According to ωB97M-V//ωB97X-D3(BJ), dissociative electron attachment to gas-phase OsO2F yielding OsOF⁻ + O (remark: not checked against measurements) has a thermochemical threshold energy at 0 K of 3.17 eV. At the B2GP-PLYP-D3(BJ)//ωB97X-D3(BJ) level, the gas-phase dissociative ionization e⁻ + TiCl(OMe)2 → Ti(OMe)2 + Cl⁺ + 2 e⁻ (remark: not checked against measurements) shows a thermochemical threshold energy at 0 K of 17.79 eV. At the ωB97M-V//ωB97X-D3(BJ) level, electron-induced heterolytic cleavage of gas-phase Ta(SH) into the Ta cation and the SH anion (remark: not checked against measurements; a ground state's spin is unsure; an atom's spin-orbit lowering may be too small) shows a thermochemical threshold energy at 0 K of 8.64 eV. At the PBE0-D3(BJ)//ωB97X-D3(BJ) level, dissociative electron attachment to gas-phase ClNO2 yielding NO2⁻ + Cl (remark: not checked against measurements) shows a thermochemical threshold energy at 0 K of -0.52 eV. According to PBE0-D3(BJ)//ωB97X-D3(BJ), the gas-phase ion-pair formation e⁻ + SnCl3(OSiMe3) → SnCl3⁻ + OSiMe3⁺ (rearranged) + e⁻ (remark: not checked against measurements) has a thermochemical threshold energy at 0 K of 5.74 eV. According to ωB97M-V//ωB97X-D3(BJ), electron-impact ion-pair formation from gas-phase HfOBr giving HfO⁺ and Br⁻ (remark: not checked against measurements) has a thermochemical threshold energy at 0 K of 8.18 eV. According to CCSD(T)//ωB97X-D3(BJ), SiH(OH)⁻ formation through loss of neutral OH in DEA to gaseous SiH(OH)2 (remark: not checked against measurements) has a thermochemical threshold energy at 0 K of 3.62 eV. According to CCSD(T)//ωB97X-D3(BJ), electron-impact ion-pair formation from gas-phase TiH2 giving TiH⁺ and H⁻ (remark: not checked against measurements) has a thermochemical threshold energy at 0 K of 8.63 eV. At the r2SCAN-D4//ωB97X-D3(BJ) level, the gas-phase dissociative ionization e⁻ + MoCp2Cl → MoCpCl⁺ + Cp + 2 e⁻ (remark: not checked against measurements) shows a thermochemical threshold energy at 0 K of 9.90 eV. At the r2SCAN-D4//ωB97X-D3(BJ) level, the gas-phase dissociative electron attachment e⁻ + Ru(OH)2 → Ru(OH)⁻ + OH (remark: not checked against measurements; a ground state's spin is unsure) shows a thermochemical threshold energy at 0 K of 3.03 eV. According to ωB97M-V//ωB97X-D3(BJ), the gas-phase EI fragmentation pathway ReO3F + e⁻ → ReO3 + F⁺ + 2e⁻ (remark: not checked against measurements) has a thermochemical threshold energy at 0 K of 22.78 eV. According to B2GP-PLYP-D3(BJ)//ωB97X-D3(BJ), the gas-phase dissociative electron attachment e⁻ + TiF4(OMe2) → TiF3(OMe2) + F⁻ (remark: not checked against measurements) has a thermochemical threshold energy at 0 K of 2.06 eV. According to r2SCAN-D4//ωB97X-D3(BJ), the gas-phase dissociative ionization e⁻ + AlPhCl2 → AlCl2⁺ + Ph + 2 e⁻ (remark: not checked against measurements) has a thermochemical threshold energy at 0 K of 11.67 eV. At the ωB97M-V//ωB97X-D3(BJ) level, the gas-phase ion-pair formation e⁻ + TiH2Cl2 → TiHCl2⁺ + H⁻ + e⁻ (remark: not checked against measurements; a ground state's spin is unsure) shows a thermochemical threshold energy at 0 K of 10.19 eV. According to ωB97M-V//ωB97X-D3(BJ), the gas-phase dissociative ionization e⁻ + Co(EtCp)H → Co(EtCp)⁺ + H + 2 e⁻ (remark: not checked against measurements) has a thermochemical threshold energy at 0 K of 9.53 eV. At the B2GP-PLYP-D3(BJ)//ωB97X-D3(BJ) level, the gas-phase ion-pair formation e⁻ + SeH(OiPr) → Se(OiPr)⁺ + H⁻ + e⁻ (remark: not checked against measurements) shows a thermochemical threshold energy at 0 K of 10.61 eV. According to r2SCAN-D4//ωB97X-D3(BJ), the gas-phase dissociative ionization e⁻ + GeCl2(NEtMe) → GeCl(NEtMe)⁺ + Cl + 2 e⁻ (remark: not checked against measurements) has a thermochemical threshold energy at 0 K of 10.33 eV. At the ωB97M-V//ωB97X-D3(BJ) level, the gas-phase dissociative electron attachment e⁻ + BCl2(OPh) → BCl(OPh) + Cl⁻ (remark: not checked against measurements) shows a thermochemical threshold energy at 0 K of 1.66 eV. According to PBE0-D3(BJ)//ωB97X-D3(BJ), dissociative electron attachment to gas-phase HfBr2 yielding Br⁻ and HfBr (remark: not checked against measurements) has a thermochemical threshold energy at 0 K of 1.36 eV. At the r2SCAN-D4//ωB97X-D3(BJ) level, the gas-phase dissociative electron attachment e⁻ + InCl2(OSiH3) → InCl(OSiH3) + Cl⁻ (remark: not checked against measurements) shows a thermochemical threshold energy at 0 K of 0.03 eV. According to CCSD(T)//ωB97X-D3(BJ), loss of neutral SiH2 on electron ionization of gaseous SiH2(NiPr2) to leave a rearranged NiPr2⁺ cation and 2 free electrons (remark: not checked against measurements) has a thermochemical threshold energy at 0 K of 8.03 eV. According to ωB97M-V//ωB97X-D3(BJ), the gas-phase dissociative electron attachment e⁻ + Fe(C4H6)(CO)3 → Fe(CO)3⁻ + 1,3-C4H6 (ligand: butadiene) (remark: not checked against measurements; the double hybrid and the other functionals disagree; a ground state's spin is unsure) has a thermochemical threshold energy at 0 K of 0.97 eV. According to r2SCAN-D4//ωB97X-D3(BJ), the gas-phase dissociative ionization e⁻ + InH(NH2) → In(NH2)⁺ + H + 2 e⁻ (remark: not checked against measurements) has a thermochemical threshold energy at 0 K of 9.04 eV. At the ωB97M-V//ωB97X-D3(BJ) level, the gas-phase dissociative ionization e⁻ + TiCl(OMe)2 → Ti(OMe)2⁺ + Cl + 2 e⁻ (remark: not checked against measurements) shows a thermochemical threshold energy at 0 K of 11.25 eV. According to ωB97M-V//ωB97X-D3(BJ), dissociative electron attachment to gas-phase IrF5 yielding F⁻ and IrF4 (remark: not checked against measurements; includes a large, rough spin-orbit shift) has a thermochemical threshold energy at 0 K of -1.46 eV. At the B2GP-PLYP-D3(BJ)//ωB97X-D3(BJ) level, the gas-phase dissociative electron attachment e⁻ + AlCl2(dmp) → AlCl(dmp)⁻ + Cl (dmp: 3-dimethylaminopropyl) (remark: not checked against measurements) shows a thermochemical threshold energy at 0 K of 4.76 eV. At the B2GP-PLYP-D3(BJ)//ωB97X-D3(BJ) level, dissociative electron attachment to gas-phase GaH2F yielding GaHF⁻ + H (remark: not checked against measurements) shows a thermochemical threshold energy at 0 K of 1.63 eV. At the PBE0-D3(BJ)//ωB97X-D3(BJ) level, the gas-phase dissociative ionization e⁻ + BMe2(NEt2) → BMe2⁺ + NEt2 + 2 e⁻ (remark: not checked against measurements) shows a thermochemical threshold energy at 0 K of 11.13 eV. According to PBE0-D3(BJ)//ωB97X-D3(BJ), the gas-phase EI fragmentation pathway GeF2Cl + e⁻ → GeF2 + Cl⁺ + 2e⁻ (remark: not checked against measurements) has a thermochemical threshold energy at 0 K of 14.71 eV. According to r2SCAN-D4//ωB97X-D3(BJ), the gas-phase ion-pair formation e⁻ + SnEtCl3 → SnCl3⁻ + C2H5⁺ + e⁻ (remark: not checked against measurements) has a thermochemical threshold energy at 0 K of 6.77 eV. According to r2SCAN-D4//ωB97X-D3(BJ), the gas-phase dissociative electron attachment e⁻ + TaH2Cl2 → TaHCl2⁻ + H (remark: not checked against measurements; a ground state's spin is unsure) has a thermochemical threshold energy at 0 K of 1.85 eV. At the PBE0-D3(BJ)//ωB97X-D3(BJ) level, the gas-phase dissociative ionization e⁻ + Si(nPr)Cl2 → SiCl2⁺ + nPr + 2 e⁻ (remark: not checked against measurements) shows a thermochemical threshold energy at 0 K of 11.49 eV.